r2SCAN run on Li2KPS4 [I-42m, #121] finished: crystal density = 2.06 g/cc, decomposition energy (negative if stable) = -18 meV/atom, cohesive energy per atom = 3.53 eV/atom
r2SCAN run on Li11N2S2 [R-3m] finished: net spin moment = 0.00 Bohr magnetons per atom
HSE06 run on TlGeI2Cl [Cmc2_1, #36] finished: computed direct band gap = 2.90 eV
r2SCAN+rVV10 run on InTl3BrCl3 [R3m, #160] finished: lowest optical phonon frequency ω_opt(Γ) = 25 1/cm, highest zone-centre phonon wavenumber with the longitudinal-optical (LO) correction = 163 1/cm, average frequency ω_avg of the polar lattice vibrations = 29 1/cm
r2SCAN+rVV10 run on Sn2As [P-3m1] finished: crystal density = 6.80 g/cc, decomposition energy (negative if stable) = 75 meV/atom, cohesive energy per atom = 3.32 eV/atom, DOS at the Fermi level = 0.46 per eV per atom
PBEsol run on Mg2NaRbF6 [R3, #146] (remark: without LO-TO splitting) finished: ω_max(Γ) = 484 1/cm
r2SCAN+rVV10 run on RaBaNH [R-3m] finished: cell volume per atom = 24.6 Å³ per atom
PBEsol run on rock-salt copper(I) bromide finished: crystal density = 6.53 g/cc, DOS at the Fermi level = 0.04 per eV per atom; vs experiment: CuBr (zincblende, F-43m): density = 5.17 g/cm³